gas-phase dissociative ionization e⁻ + SiMe3(CF3) → SiMe3⁺ + CF3 + 2 e⁻
functional: r²SCAN-D4//ωB97X-D3(BJ)
remark: not checked against measurements
minimum energy thermochemically required for the reaction at 0 K: 9.99 eV

gas-phase dissociative ionization e⁻ + 2-C5F8 → C2F5⁺ + CF3CC + 2 e⁻, parent molecule: octafluoro-2-pentyne
functional: PBE0-D3(BJ)//ωB97X-D3(BJ)
minimum energy thermochemically required for the reaction at 0 K: 14.45 eV

gas-phase dissociative ionization e⁻ + AlMeBr2 → AlMeBr⁺ + Br + 2 e⁻
functional: r²SCAN-D4//ωB97X-D3(BJ)
remark: not checked against measurements
minimum energy thermochemically required for the reaction at 0 K: 11.28 eV

gas-phase dissociative electron attachment e⁻ + BMe(NMe3) → B(NMe3) + CH3⁻
functional: r²SCAN-D4//ωB97X-D3(BJ)
remark: not checked against measurements
minimum energy thermochemically required for the reaction at 0 K: 3.41 eV